DFT results

rev-vdW-DF2 run on amorphous SiO2 with 4.1 OH/nm², band of the umbrella of CH3 bonded to N (2 modes per cell) at the reacting site before the step (O)2Hf(NEtMe)2* + H2O → (O)2Hf(NEtMe)(OH)* + HNEtMe (earlier: Hf(NEtMe)4 binds at O-H and loses NEtMe as HNEtMe, then the grafted group loses NEtMe as HNEtMe to another O-H), slab model with a cell area of 1.5 nm² (remark: such values missed their lab check in r2SCAN+rVV10; one small patch, and a learned potential made the glass) finished: intensity-weighted mean harmonic frequency = 1398 cm⁻¹
rev-vdW-DF2 run on hydroxylated monoclinic HfO2(-111) slab carrying 2.3 bridging and 2.3 terminal OH groups per square nanometer, band of the antisymmetric Hf-O stretch of O bonded to three Hf and Ru (one mode per cell) at the reacting site after the step O-H* + Ru(EtCp)(dmpd) → O-Ru(EtCp)* + Hdmpd (dmpd = 2,4-dimethylpentadienyl), slab model with a cell area of 1.3 nm² (remark: such values missed their lab check in r2SCAN+rVV10; the product may have lower forms; less sure, as it couples to atoms that were held) finished: harmonic vibrational wavenumber ν̃ = 606 cm⁻¹
DFT (PBEsol) run on amorphous InGaZnO4 with 6.9 OH/nm², band of the Ga-O stretch of OH bonded to Ga and In (2 modes per cell) at the reacting site after the step O-GaMe2* + H2O → O-GaMe(OH)* + CH4 (earlier: GaMe3 binds at O-H and loses Me as CH4), slab model with a cell area of 1.2 nm² (remark: such values missed their lab check in r2SCAN+rVV10; one small patch, and a learned potential made the glass; the product may have lower forms) finished: intensity-weighted mean harmonic frequency = 515 cm⁻¹
DFT (PBEsol) run on bare Si(001)-2×1, band of the antisymmetric Si-H stretch of SiH2 bonded to Cl and Ge (one mode per cell) at the reacting site after the step SiH3Cl(g) → SiH2Cl* + H* (at neighbouring atoms of two dimers in one row (bare Si and bare Ge)), slab model with a cell area of 2.4 nm² (remark: the product may have lower forms) finished: harmonic vibrational wavenumber ν̃ = 2160 cm⁻¹